Simulation summary

## Pt6NiCo (I4/mmm, #139)
r2SCAN meta-GGA results
volume: 14.3 A^3/atom